crystal & space group & system & theory & result \\
\hline
monoclinic C$_{6}$H$_{3}$Cl$_{3}$ & #15 & -1.6% isotropic strain within the (001) plane & HSE06+D3 & largest H–ligand distance in the first coordination shell 1.082 angstrom; out-of-plane strain normal to (001) 1.620 % \\
monoclinic C$_{8}$H$_{18}$N$_{2}$O$_{4}$ & #12 & - & r2SCAN+D3(BJ) & largest H–ligand distance in the first coordination shell 1.092 angstrom \\
triclinic C$_{6}$H$_{8}$N$_{10}$O$_{10}$ & #2 & -0.5% isotropic strain within the (001) plane & HSE06+D3 & largest H–ligand distance in the first coordination shell 1.028 angstrom; out-of-plane strain normal to (001) 0.334 % \\
monoclinic C$_{20}$H$_{14}$N$_{2}$S$_{6}$ & #14 & at a pressure of 1.5 GPa & r2SCAN+D3(BJ) & largest H–ligand distance in the first coordination shell 1.087 angstrom; volume change -8.091 % \\
monoclinic phosphoric acid (H$_{3}$PO$_{4}$) & #8 & at a pressure of 2 GPa & HSE06+D3 & largest H–ligand distance in the first coordination shell 0.987 angstrom; volume change -10.19 % \\
orthorhombic C$_{4}$H$_{10}$N$_{2}$O$_{4}$ & #19 & -1.5% isotropic strain within the (001) plane & HSE06+D3 & largest H–ligand distance in the first coordination shell 1.093 angstrom \\
monoclinic C$_{4}$H$_{4}$As$_{8}$ & #14 & at a pressure of 16 GPa & r2SCAN & largest H–ligand distance in the first coordination shell 1.082 angstrom; volume change -33.20 % \\
benzene I (C$_{6}$H$_{6}$) & - & - & r2SCAN+D3(BJ) & largest H–ligand distance in the first coordination shell 1.084 angstrom \\
triclinic C$_{2}$H$_{6}$N$_{10}$O$_{2}$ & #2 & at a pressure of 4 GPa & r2SCAN+D3(BJ) & largest H–ligand distance in the first coordination shell 1.056 angstrom; volume change -11.52 % \\
triclinic C$_{4}$H$_{4}$Cl$_{2}$ & #2 & at a pressure of 1.5 GPa & HSE06+D3 & largest H–ligand distance in the first coordination shell 1.083 angstrom; volume change -12.34 % \\
triclinic C$_{4}$H$_{12}$I$_{4}$N$_{2}$ & #2 & at a pressure of 4 GPa & r2SCAN & largest H–ligand distance in the first coordination shell 1.090 angstrom; volume change -18.96 % \\
C6H2F4O2 & P21/c & at 1 GPa & HSE06+D3 & largest H–ligand distance in the first coordination shell 0.986 angstrom; volume change -6.009 % \\
orthorhombic C$_{2}$H$_{6}$Cl$_{5}$SeTa & #36 & - & HSE06+D3 & largest H–ligand distance in the first coordination shell 1.087 angstrom \\
orthorhombic C$_{12}$H$_{14}$Ru & #19 & at a pressure of 1.5 GPa & r2SCAN+D3(BJ) & largest H–ligand distance in the first coordination shell 1.098 angstrom \\
triclinic C$_{4}$H$_{5}$N$_{3}$O$_{2}$ & #1 & at a pressure of 2 GPa & r2SCAN+D3(BJ) & largest H–ligand distance in the first coordination shell 1.086 angstrom; volume change -9.463 % \\
orthorhombic C$_{2}$H$_{2}$N$_{2}$S$_{2}$ & #61 & at a pressure of 1.5 GPa & r2SCAN+D3(BJ) & largest H–ligand distance in the first coordination shell 1.081 angstrom; volume change -8.690 % \\